inward diffusion of F at the Ru(10-10) surface, 1.4 F atoms/nm², from its most stable site up to 2.15 Å deep to that 2.15 to 4.3 Å deep by rev-vdW-DF2 + harmonic transition-state theory (remark: not checked against measurements; a host atom moved far off its site) => rate constant at 200 °C expressed as log₁₀(k/s⁻¹) -13.6, rate constant at 300 °C expressed as log₁₀(k/s⁻¹) -9.1, rate constant at 400 °C expressed as log₁₀(k/s⁻¹) -5.9
O in-diffusion at Sc-terminated ScSi(010), a, b, c with c < a < b, 5.2 atoms of O per nm² adsorbed (3 per cell), weakest-bound atom's move from its most favourable surface site to its most favourable site at most 2.15 Å below the surface, the others remaining on the surface by RPBE + harmonic transition-state theory on rescaled rev-vdW-DF2 geometries and vibrations (remark: not checked against measurements) => rate constant at 200 °C expressed as log₁₀(k/s⁻¹) 0.1, rate constant at 300 °C expressed as log₁₀(k/s⁻¹) 2.4, rate constant at 400 °C expressed as log₁₀(k/s⁻¹) 3.9
amorphous Si44O66 cell representing SiOₓ at x = 1.5, reaction Si-O + HCl → Si-Cl + H-O of one molecule with one Si-O bond, at a typical Si–O–Si linkage of 156°, breaking bond 1.63 Å, target Si bonded to 4 O, leaving O to 2 Si by transition-state theory on r²SCAN+rVV10 (remark: not checked against measurements; the glass is a bond-switching model; may be several orders of magnitude too high; no tunnelling or back reaction) => log10 of the reaction rate constant k in s⁻¹ at 25 °C, starting from the molecular precursor state beside the bond -15.8, common logarithm of the rate per bond in s⁻¹ at sorption equilibrium with 1 bar of gas at 25 °C -21.7
sulfur ingress at the (111) face of molybdenum, sulfur at 1.9 atoms/nm², surface-to-subsurface, from the lowest-energy surface site to the lowest-energy site 2.15–4.3 Å deep by r²SCAN+rVV10 + harmonic transition-state theory on rescaled rev-vdW-DF2 geometries and vibrations (remark: not checked against measurements; the saddle leads to a state with a displaced host atom) => rate constant at 200 °C expressed as log₁₀(k/s⁻¹) -62.3, rate constant at 300 °C expressed as log₁₀(k/s⁻¹) -49.3, rate constant at 400 °C expressed as log₁₀(k/s⁻¹) -40.2
H in-diffusion at the Al-terminated (110) surface of γ-TiAl, indices of the four-atom cell, the most weakly bound atom of an adsorbed layer of 10.2 H atoms/nm² (7 per cell), with the others left on the surface, from its most stable site up to 2.15 Å deep to that 2.15 to 5 Å deep, no tunneling by r²SCAN+rVV10 + harmonic transition-state theory on rescaled rev-vdW-DF2 geometries and vibrations (remark: not checked against measurements; the slab may have a lower magnetic state) => rate constant at 200 °C expressed as log₁₀(k/s⁻¹) 7.0, rate constant at 300 °C expressed as log₁₀(k/s⁻¹) 8.0, rate constant at 400 °C expressed as log₁₀(k/s⁻¹) 8.7
chlorine ingress at the (110) face of rhodium, chlorine at 1.6 atoms/nm², surface-to-subsurface, from the lowest-energy surface site to the lowest-energy site 2.15–4.3 Å deep by RPBE + harmonic transition-state theory on rescaled rev-vdW-DF2 geometries and vibrations (remark: not checked against measurements; a lower route may have been missed) => rate constant at 200 °C expressed as log₁₀(k/s⁻¹) -69.8, rate constant at 300 °C expressed as log₁₀(k/s⁻¹) -55.6, rate constant at 400 °C expressed as log₁₀(k/s⁻¹) -45.6
outward migration of fluorine at the Si/Ti-terminated (0001) surface of Ti5Si3, 5 F* per cell, areal density 10.4 nm⁻², weakest-binding F emerging from its minimum-energy site ≤ 2.15 Å deep to its minimum-energy surface site, other F* staying adsorbed by RPBE + harmonic transition-state theory on rescaled rev-vdW-DF2 geometries and vibrations (remark: not checked against measurements) => rate constant at 200 °C expressed as log₁₀(k/s⁻¹) -8.5, rate constant at 300 °C expressed as log₁₀(k/s⁻¹) -4.8, rate constant at 400 °C expressed as log₁₀(k/s⁻¹) -2.2
BSG oxide with a 4:15 B-to-Si atomic ratio (simulation cell Si30B8O72), reaction Si-O + H2 → Si-H + H-O of one molecule with one Si-O bond, at a typical Si–O–Si linkage of 136°, breaking bond 1.62 Å, target Si bonded to 4 O, leaving O to 2 Si by transition-state theory on r²SCAN+rVV10 (remark: not checked against measurements; the glass is a bond-switching model; may be several orders of magnitude too high; no tunnelling or back reaction) => log10 of the reaction rate constant k in s⁻¹ at 25 °C, starting from the molecular precursor state beside the bond -32.1, common logarithm of the rate per bond in s⁻¹ at sorption equilibrium with 1 bar of gas at 25 °C -39.4
F migration toward the Si-terminated (111) face of NiSi2 from below, 3 F* per cell, areal density 5.9 nm⁻², weakest-binding F emerging from its minimum-energy site ≤ 2.58 Å deep to its minimum-energy surface site, other F* staying adsorbed by BEEF-vdW + harmonic transition-state theory on rescaled rev-vdW-DF2 geometries and vibrations (remark: not checked against measurements; a whole plane shifted sideways, so it may depend on the slab's size; the saddle leads to a state with another adatom moved) => rate constant at 200 °C expressed as log₁₀(k/s⁻¹) 4.2, rate constant at 300 °C expressed as log₁₀(k/s⁻¹) 5.6, rate constant at 400 °C expressed as log₁₀(k/s⁻¹) 6.7
Ga2O3 (amorphous), reaction Ga-O + NH3 → Ga-NH2 + H-O of one molecule with one Ga-O bond, for one representative 1.88 Å Ga–O bond, attacked Ga coordinated by 4 O, leaving O by 3 Ga, at 123° and 136° to the breaking bond by transition-state theory on r²SCAN+rVV10 (remark: not checked against measurements; a learned potential made the glass; other bonds change too; the search is unsure in glasses with a metal; includes the molecule's move from another atom, where it may react more easily; the attacked bond doesn't fully break; no tunnelling or back reaction) => log10 of the reaction rate constant k in s⁻¹ at 400 °C, starting from the molecular precursor state beside the bond 3.0, log10 of the reaction rate constant k in s⁻¹ at 900 °C, starting from the molecular precursor state beside the bond 7.5
fluorine ingress at the (110) face of niobium, 1.6 F atoms per nm², from the lowest-energy adsorption site to the lowest-energy subsurface site at depth ≤ 2.15 Å by r²SCAN+rVV10 + harmonic transition-state theory on rescaled rev-vdW-DF2 geometries and vibrations (remark: not checked against measurements) => rate constant at 200 °C expressed as log₁₀(k/s⁻¹) -28.6, rate constant at 300 °C expressed as log₁₀(k/s⁻¹) -21.5, rate constant at 400 °C expressed as log₁₀(k/s⁻¹) -16.5
amorphous ZrSiO4, reaction Zr-O + NH3 → Zr-NH2 + H-O of one molecule with one Zr-O bond, at one 1.99 Å bond picked as typical, with the attacked Zr bonded to 6 O, and the leaving O to 3 Zr at angles of 107° and 119° to the bond by transition-state theory on r²SCAN+rVV10 (remark: not checked against measurements; a learned potential made the glass; other bonds change too; may be several orders of magnitude too high; the search is unsure in glasses with a metal; the attacked bond doesn't fully break; no tunnelling or back reaction) => log10 of the reaction rate constant k in s⁻¹ at 25 °C, starting from the molecular precursor state beside the bond -14.5, common logarithm of the rate per bond in s⁻¹ at sorption equilibrium with 1 bar of gas at 25 °C -27.2
GeSe (amorphous), reaction Ge-Se + HF → Ge-F + H-Se of one molecule with one Ge-Se bond, cleavage of one 2.37 Å bond selected for a low-lying TS, attacked Ge coordinated to 2 Se and 2 Ge, departing Se to 2 Ge, bond angle 113° at that Se by transition-state theory on r²SCAN+rVV10 (remark: not checked against measurements; a learned potential made the glass; other bonds change too; may be several orders of magnitude too high; the highest of 2 saddles; the attacked bond doesn't fully break; no tunnelling or back reaction) => log10 of the reaction rate constant k in s⁻¹ at 25 °C, starting from the molecular precursor state beside the bond 4.3, common logarithm of the rate per bond in s⁻¹ at sorption equilibrium with 1 bar of gas at 25 °C 3.4
inward diffusion of O at the Mo/Si-terminated tetragonal MoSi2(110) surface, the most weakly bound atom of an adsorbed layer of 5.6 O atoms/nm² (3 per cell), with the others left on the surface, from its most stable site up to 2.15 Å deep to that 2.15 to 4.3 Å deep by BEEF-vdW + harmonic transition-state theory on rescaled rev-vdW-DF2 geometries and vibrations (remark: not checked against measurements; metastable, as a structure with another adatom moved lies lower) => rate constant at 200 °C expressed as log₁₀(k/s⁻¹) -17.7, rate constant at 300 °C expressed as log₁₀(k/s⁻¹) -12.3, rate constant at 400 °C expressed as log₁₀(k/s⁻¹) -8.6
hydrogenated amorphous silicon carbonitride (SiCN:H) with 21% H (modelled as Si46N32C26H28), reaction Si-C + H2 → Si-H + H-C of one molecule with one Si-C bond, at one 2.09 Å bond picked for a low transition state, with the attacked Si bonded to 2 N and 2 C, and the leaving C to 1 H and 3 Si at angles of 101°, 111° and 129° to the bond by transition-state theory on r²SCAN+rVV10 (remark: not checked against measurements; the glass is a bond-switching model; other bonds change too; this glass's gap and easiest reactions may be those of defects; may be several orders of magnitude too high; no tunnelling or back reaction) => log10 of the reaction rate constant k in s⁻¹ at 25 °C, starting from the molecular precursor state beside the bond 0.4, common logarithm of the rate per bond in s⁻¹ at sorption equilibrium with 1 bar of gas at 25 °C -21.1
HfAl2O5 (amorphous), reaction Hf-O + H2 → Hf-H + H-O of one molecule with one Hf-O bond, one 2.09 Å bond, chosen for its low-lying saddle point, between the attacked Hf (bonded to 6 O) and the leaving O (bonded to 2 Al and 1 Hf, at 99° and 111° to the bond) by transition-state theory on r²SCAN+rVV10 (remark: not checked against measurements; a learned potential made the glass; other bonds change too; may be several orders of magnitude too high; the search is unsure in glasses with a metal; includes the molecule's move from another atom, where it may react more easily; rough, as the saddle's unstable mode wasn't resolved; the attacked bond doesn't fully break; no tunnelling or back reaction) => log10 of the reaction rate constant k in s⁻¹ at 25 °C, starting from the molecular precursor state beside the bond 3.2
amorphous LaAlO3, reaction Al-O + CH3OH → Al-OCH3 + H-O of one molecule with one Al-O bond, at one 1.81 Å bond picked as typical, with the attacked Al bonded to 4 O, and the leaving O to 2 Al and 2 La at angles of 94°, 97° and 158° to the bond by transition-state theory on r²SCAN+rVV10 (remark: not checked against measurements; a learned potential made the glass; other bonds change too; may be several orders of magnitude too high; the search is unsure in glasses with a metal; includes the molecule's move from another atom, where it may react more easily; rough, as the saddle's unstable mode wasn't resolved; the attacked bond doesn't fully break; no tunnelling or back reaction) => log10 of the reaction rate constant k in s⁻¹ at 25 °C, starting from the molecular precursor state beside the bond -4.9
Si28B6P4O75 model of BPSG with three B and two P for every 14 Si, reaction B-O + H2S → B-SH + H-O of one molecule with one B-O bond, local environment of one typical 1.36 Å bond: 3 O around the attacked B, 1 B and 1 Si around the departing O, with a 137° bond angle at the latter by transition-state theory on r²SCAN+rVV10 (remark: not checked against measurements; the glass is a bond-switching model; may be several orders of magnitude too high; the attacked bond doesn't fully break; no tunnelling or back reaction) => log10 of the reaction rate constant k in s⁻¹ at 25 °C, starting from the molecular precursor state beside the bond -15.9, common logarithm of the rate per bond in s⁻¹ at sorption equilibrium with 1 bar of gas at 25 °C -26.2
a-SiO2 (1 OH per 6 Si, Si36O75H6 supercell), reaction Si-OH + CH3OH → Si-OCH3 + H2O of one molecule with one Si-OH bond, for a representative 1.61 Å bond between the Si under attack (bound to 4 O) and the leaving-group O (bound to 1 H and 1 Si, bond angle 123°) by transition-state theory on r²SCAN+rVV10 (remark: not checked against measurements; the glass is a bond-switching model; other bonds change too; may be several orders of magnitude too high; includes the molecule's move from another atom, where it may react more easily; no tunnelling or back reaction) => log10 of the reaction rate constant k in s⁻¹ at 25 °C, starting from the molecular precursor state beside the bond -14.6
SiOCN glass (H atomic fraction 11%, model stoichiometry Si40O40N18C10H14), reaction Si-N + CH3OH → Si-OCH3 + H-N of one molecule with one Si-N bond, one representative 1.74 Å bond, attacked Si coordinated by 2 O and 2 N, leaving N by 3 Si at 107° and 124° to that bond by transition-state theory on r²SCAN+rVV10 (remark: not checked against measurements; the glass is a bond-switching model; may be several orders of magnitude too high; no tunnelling or back reaction) => log10 of the reaction rate constant k in s⁻¹ at 25 °C, starting from the molecular precursor state beside the bond -30.7, common logarithm of the rate per bond in s⁻¹ at sorption equilibrium with 1 bar of gas at 25 °C -30.7
amorphous Si40O70 cell representing SiOₓ at x = 1.75, reaction Si-Si + NH3 → Si-NH2 + H-Si of one molecule with one Si-Si bond, attack on Si bonded to 3 O and 1 Si at one representative 2.31 Å bond, displacing Si bonded to 3 O and 1 Si at 104°, 112° and 113° to the breaking bond by transition-state theory on r²SCAN+rVV10 (remark: not checked against measurements; the glass is a bond-switching model; other bonds change too; may be several orders of magnitude too high; includes the molecule's move from another atom, where it may react more easily; no tunnelling or back reaction) => log10 of the reaction rate constant k in s⁻¹ at 25 °C, starting from the molecular precursor state beside the bond -33.2